Computed values

Compound  Space group  System  Theory  Remark  Result
monoclinic (P21/c) ZrO2 with Sm on 18.8% of the cation sites and compensating vacancies on 4.69% of the O sites  -  stress-free, one quasi-random Zr26Sm6O61 cell  r2SCAN+rVV10  -  ⟨ε^S⟩, static relative permittivity 19.5; ε<sub>min</sub>^S (static, smallest principal value) 17.2; intermediate principal value of the clamped static dielectric tensor 20.1; maximum principal static dielectric constant, strain-clamped 21.3
the reaction Al(CH3)2Cl* → Al(CH3)Cl* + CH3* on Al-terminated θ-CuAl2(001) precovered with 21.9 Cu per nm²  -  1.46 nm² cell  harmonic transition-state theory on RPBE//rev-vdW-DF2  the surface itself rearranges; the layer rearranges into a lower form than its reference; an adsorbed state may be short-lived; it may split as it lands; the layer has a lower arrangement that the search missed; the barrier may be too high, as the path starts above the reactants' lowest state; counts from the reactant's rearranged layer; the top may be too high, as its layer is in a higher form than the reactant's; the layer is metastable; may be too fast, as any rise to the separated fragments isn't counted  log₁₀ of the forward rate constant k<sub>f</sub> (s⁻¹) at 200 °C 3.0; log₁₀ of the forward rate constant k<sub>f</sub> (s⁻¹) at 300 °C 4.9; log₁₀ of the forward rate constant k<sub>f</sub> (s⁻¹) at 400 °C 6.2
tetragonal PZr<sub>3</sub>  P4<sub>2</sub>/n, tetragonal  -  r2SCAN+rVV10//rev-vdW-DF2  not checked against measurements  formation energy per atom (from solid Zr and black phosphorus) -1.0 eV/atom
a free-standing (111) film of 5 cation layers cut from polar orthorhombic (Pca21) Hf0.5Zr0.5O2  -  polar axis c, Hf and Zr in alternate planes, with 4 H2O taken up on each face per 45 Å² cell  r2SCAN+rVV10  not checked against measurements  ⟨q<sub>Bader</sub>⟩ of cations in cation layer 1 (numbered from the surface that P points to) 2.67 e; ⟨q<sub>Bader</sub>⟩ of cations in cation layer 2 (numbered from the surface that P points to) 2.67 e; ⟨q<sub>Bader</sub>⟩ of cations in cation layer 3 (numbered from the surface that P points to) 2.67 e; ⟨q<sub>Bader</sub>⟩ of cations in cation layer 4 (numbered from the surface that P points to) 2.68 e; ⟨q<sub>Bader</sub>⟩ of cations in cation layer 5 (numbered from the surface that P points to) 2.68 e
a-InGaZnO (In:Ga:Zn = 1:3:2)  -  O atom (bonded to 2 Ga and 1 Zn at 1.84 to 1.92 Å) (the higher in coupling of 2 such), defect-free, quenched sample 5  r2SCAN  such values missed their lab check; a learned potential made the glass  C_Q(¹⁷O) 4.81 MHz; η (EFG) 0.25
hydroxylated wurtzite ZnO(0001), with 5.6 bridging OH per nm²  -  reaction O-H* + Hf(NEtMe)4 → O-Hf(NEtMe)3* + HNEtMe (first ligand exchange), 1.08 nm² cell  r2SCAN+rVV10  this method missed its lab check on barriers; other bonds change too; the polar slab has an unscreened field  effective energy barrier including the desorption step (largest climb from any state to any later state) 0.63 eV
the gas-phase reaction Pd(acac)2 → Pd(acac) + acac  -  acac: acetylacetonato  PBE0-D3(BJ)  not checked against measurements  enthalpy of bond dissociation at 298 K 334.6 kJ mol⁻¹; entropy change of the reaction at 298 K and 1 bar 237 J/(mol K)
SiO<sub>2</sub>/Si(001)  -  O atom (bonded to 2 Si at 1.60 to 1.65 Å with an angle of 129°; 3.4 Å from the defect's centre; 1.4 Å into the amorphous SiO2 from the interface) at a Si dangling bond (backed by three Si, a model of the Pb1 centre) (charge -1; 0.4 Å into the Si from the interface) in a stack  HSE06 ΔSCF  atoms' shifts narrowly missed their lab check; one small model of the interface  O 1s XPS peak shift toward higher binding energy from the average position inside the amorphous SiO<sub>2</sub> before the defect is introduced -1.54 eV
otherwise hydrogen-covered, 2×1-reconstructed (001) surface of silicon  -  reaction Si2Cl6(g) → Si2Cl5* + Cl* (dissociative adsorption) at the two atoms of one dimer (bare Si and bare Si), 2.36 nm² cell  r2SCAN+rVV10  -  ZPE(TS) − ZPE(adsorbed reactants) -0.01 eV; ZPE correction to the TS energy (relative to separated reactants) 0.00 eV; ZPE correction to E<sub>ads</sub> (before reaction) 0.01 eV; zero-point correction to the reaction energy (from the separated reactants to the product) 0.04 eV
O (interstitial) at a grain boundary in RuAl (CsCl prototype, asymmetric Σ75, (3 -4 0)/(2 -11 10), 52.2°)  -  site ranked 2 of 127 from the most stable by a learned potential, 0.75 solute atoms per nm²  RPBE  not checked against measurements; it moved off that site as it relaxed  impurity segregation energy measured from its most stable position in bulk RuAl (negative if trapped) -1.89 eV
antimonselite (Sb<sub>2</sub>Se<sub>3</sub>)  -  Ga<sub>Sb</sub>, on the 4c site with 5 Se neighbours at a mean 2.84 Å, with the pure elements as reservoirs  HSE06  not checked against measurements  defect formation energy at mid-gap -0.43 eV; stable charge state q at midgap E<sub>F</sub> 0.00 e; defect formation energy ΔH<sub>D</sub>,q (q = 0, E<sub>F</sub> = E<sub>V</sub>) -0.43 eV
adlayer of atomic Sc on Sc/Si-terminated ScSi(010) (axes c < a < b)  -  1.16 nm² cell  rev-vdW-DF2  not checked against measurements; lies above a mixture of thinner and denser layers in rev-vdW-DF2; the program warned about an electronic state  average formation energy per adsorbate at a coverage of 5.2 nm⁻², relative to bulk Sc 0.44 eV; average formation energy per adsorbate at a coverage of 7.7 nm⁻², relative to bulk Sc 0.29 eV
extra Al atom in densified amorphous SiO<sub>2</sub>  -  charge +2, mean over cells' lowest sites  r2SCAN  the glass is a bond-switching model  q<sub>Bader</sub>(Al) 1.85 e; total magnetic moment 1 Bohr magnetons
amorphous HfO<sub>2</sub> surface with an OH density of 6.7 nm⁻²  -  reaction O-H* + HfCl4 → O-HfCl3* + HCl at a full inhibitor layer of trimethoxy(propyl)silane (bound by Si(nPr)(OMe)3 + H* → SiC5H13O2* + CH4O; 2.5 per nm²), 1.19 nm² cell  r2SCAN+rVV10  not checked against measurements; from a constrained structure, not a true saddle; one patch of a glass that a learned potential made; the true top may be higher  saddle-point energy relative to the isolated reactants 0.47 eV; E<sub>a</sub> from the adsorbed state 1.56 eV; TS energy on the inhibited surface relative to that on the uninhibited surface, each at its best site 2.11 eV
gaseous Hf(OEt)  -  name: ethoxohafnium  ωB97M-V//ωB97X-D3(BJ)  -  multiplicity of the electronic ground state 2
[Al(C<sub>2</sub>H<sub>6</sub>O<sub>2</sub>)(H<sub>2</sub>O)<sub>5</sub>]³⁺ in aqueous solution  -  octahedral, singlet, ligand bound by 1 alcohol OH, protonated at alcohol O and coordinated alcohol O; ligand, in any protonation state: ethylene glycol  B3LYP-D4/C-PCM with no outer waters  -  highest harmonic vibrational frequency 3802 cm-1
alpha-Al<sub>2</sub>O<sub>3</sub>  R-3c, rhombohedral  H<sub>i</sub>-La<sub>Al</sub> complex, charge -1, atom: Al with 1 H at 1.70 Å and 6 O at 1.85 to 2.20 Å, 1.7 Å from the defect  HSE06 ΔSCF on r2SCAN geometries  such values missed their lab check, which had only other elements  Al 2p binding energy shift with respect to the pristine bulk -0.50 eV
a-InZnO (In:Zn = 1:3)  -  Zn atom (bonded to 4 O; 3.06 Å from the defect) at interstitial H (charge -1; as H on metal; nearest metals Zn at 1.6 Å, Zn at 1.7 Å, In at 2.7 Å, Zn at 2.7 Å and In at 2.8 Å)  HSE06 on r2SCAN geometries  such values missed their lab check; a learned potential made the glass; usually not the lowest form at this charge  zinc-67 quadrupolar coupling C_Q 13.4 MHz
RuH<sub>2</sub>(CO)<sub>2</sub>⁻ formation through loss of neutral CO in DEA to gaseous RuH<sub>2</sub>(CO)<sub>3</sub>  -  -  CCSD(T)//ωB97X-D3(BJ)  not checked against measurements  thermochemical reaction threshold ΔE(0 K) 0.08 eV
gas-phase reaction Hf(MeCp)2(CH3)2 + B(OH)(OSiH3)2 → Hf(OB(OSiH3)2)(MeCp)(CH3)2 + MeCpH  -  second reactant: a molecular model of boron's hydroxyl; surface modeled: silica; MeCpH: 1-methylcyclopentadiene  r2SCAN-D4//ωB97X-D3(BJ)  not checked against measurements  enthalpy change of the reaction at 298 K -3.0 kJ mol⁻¹
amorphous InGaZnO4 of low density (5.53 g/cm³)  -  O atom (neighbours In at 2.03 Å (which has 6 O), In at 2.04 Å (5 O), In at 2.07 Å (5 O); 2.66 Å from the defect) at interstitial H (charge -1; as H on metal; nearest metals In at 1.8 Å, In at 2.1 Å, Zn at 2.9 Å, In at 3.4 Å and In at 3.5 Å)  HSE06 ΔSCF on r2SCAN geometries  not checked against measurements; a learned potential made the glass; usually not the lowest form at this charge; without the cell's charged background, about 0.2 eV higher per unit of positive charge  O 1s binding energy relative to the average for oxygen in the defect-free film -0.96 eV
hexagonal Si<sub>2</sub>Ta  P6<sub>2</sub>22, hexagonal  antisite mixing between the sublattices, long-range order parameter 0.76, where 1 is ordered and 0 random  r2SCAN on PBEsol geometries  -  approximate relative contribution of tantalum to the PDOS at E<sub>F</sub> 79 %; approximate relative contribution of silicon to the PDOS at E<sub>F</sub> 21 %
HfF<sub>4</sub> in the amorphous phase  -  reaction Hf* + 4 F* + 4 SiCl4(g) → Hf vacancy + HfCl4(g) + 4 SiFCl3(g) at a top Hf atom (originally bonded to 6 F), 1.39 nm² cell  HSE06-D3(BJ)//r2SCAN+rVV10  r2SCAN+rVV10 missed its lab check on which materials etch; one site of one small amorphous model  overall energy of reaction per atom etched 1.48 eV
adsorbed CH<sub>3</sub>C on Si-terminated CoSi<sub>2</sub>(111)  -  -  RPBE//rev-vdW-DF2  the same calculation in rev-vdW-DF2 missed its lab check  ΔE<sub>form</sub> (ref. CH<sub>4</sub>(g) and H<sub>2</sub>(g)) 2.95 eV
HfO2/SiO2 on Si(110)  -  O atom (bonded to 2 Hf at 1.92 to 1.96 Å with an angle of 112°; 1.6 Å into the amorphous HfO2 from the SiO2/HfO2 interface nearest the channel's lower face) in a stack  PBEsol ΔSCF on HSE06 geometries  atoms' shifts narrowly missed their lab check; one small model of the interface; includes this model's interface dipole  O 1s XPS chemical shift referenced to the mean line in the interior of the amorphous SiO<sub>2</sub> above the channel -2.01 eV; ΔE<sub>init</sub>(O 1s) relative to the mean binding energy inside the a-SiO<sub>2</sub> on the channel's upper face -0.86 eV; final-state shift ΔE<sub>final</sub>(O 1s) from the mean line inside the a-SiO<sub>2</sub> on the upper channel surface -1.15 eV
hexagonal GaN  -  Zn<sub>Ga</sub>, charge 0, spin 1/2, about Cs symmetry, nucleus: Ga with 4 N at 1.93 to 1.96 Å, 4.62 Å from the atom with the most spin, mean of 2 alike  PBEsol on HSE06 geometries  the isotropic part lacks core polarization  isotropic hf interaction constant a of ⁶⁹Ga -12.2 MHz; b(⁶⁹Ga) (axial hf term, A∥ = a + 2b) 0.91 MHz
the gas-phase dissociative ionization e⁻ + CrOF4 → CrOF3⁺ + F + 2 e⁻  -  -  PBE0-D3(BJ)//ωB97X-D3(BJ)  not checked against measurements  thermochemical reaction threshold ΔE(0 K) 12.90 eV
amorphous Si3N4 with 4.3 NH2 and 4.3 NH per nm²  -  reaction N-H* + MoO2Cl2 → N-MoO2Cl* + HCl at a full inhibitor layer of acetylacetone (enol) (bound by Hacac + NH2* → C5H7O2* + NH3; 3.4 per nm²), less one molecule per cell,, 1.16 nm² cell, gas at 10 Pa  transition-state theory on r2SCAN+rVV10  not checked against measurements; its edge-sharing tetrahedra may be unusually reactive; one patch of a glass that a learned potential made; the slab has a lower form; with estimated vibrations  Arrhenius activation energy at 400 °C, relative to the adsorbed state 1.16 eV; log10 of the prefactor of the reaction from the adsorbed state in s⁻¹ at 400 °C 13.2; log10 of the rate constant from the adsorbed state in s⁻¹ at 400 °C 4.5; log10 of the reverse rate constant in s⁻¹ at 400 °C 12.0; log10 of the reactive sticking coefficient at 400 °C -6.3
hexagonal CSi  P6<sub>3</sub>mc, hexagonal  lattice Si atom given an initial recoil energy, 4H polytype, on one of the polytype's inequivalent sites, bonded to 4 C, 192-atom cell at 0 K, kicked along [0 1 -1 0.21], 68° from pointing at a bonded neighbour, on a line that passes 1.7 Å from the Si atom 2.6 Å ahead, one trajectory after a recoil of 24.8 eV  r2SCAN molecular dynamics  -  distance of the primary knock-on atom (PKA) from its initial position at 3.45 fs 0.44 Å; distance of the primary knock-on atom (PKA) from its initial position at 5.18 fs 0.66 Å; distance of the primary knock-on atom (PKA) from its initial position at 7.87 fs 0.98 Å; distance of the primary knock-on atom (PKA) from its initial position at 11.68 fs 1.39 Å; distance of the primary knock-on atom (PKA) from its initial position at 17.04 fs 1.87 Å; distance of the primary knock-on atom (PKA) from its initial position at 25.5 fs 2.40 Å
quartz (O<sub>2</sub>Si)  P3<sub>2</sub>21, trigonal  H<sub>i</sub>-H<sub>i</sub> complex, charge 0, C2 symmetry, local vibrational mode: the only one, mainly a stretch of H-H  PBEsol at r2SCAN's lattice  -  harmonic frequency 4252 cm-1
silylation channel of the gas-phase CuI + SiH<sub>4</sub> reaction leading to Cu(SiH<sub>3</sub>) + HI  -  -  ωB97X-D3(BJ)  -  Cu-Si bond length in the first product (bond formed by the reaction) 2.25 Å; Mayer bond order (MBO) of the newly formed Cu–Si bond in the first product 1.07; Hirshfeld partial charge on the Cu atom of the first product 0.23 e; H–I internuclear separation for the new bond in the second-listed product 1.61 Å; second-product Mayer bond order for the newly created H–I bond 0.99
gas-phase dissociative electron attachment e⁻ + InHMe2 → InHMe⁻ + CH3  -  -  CCSD(T)//ωB97X-D3(BJ)  not checked against measurements  thermochemical reaction threshold ΔE(0 K) 1.40 eV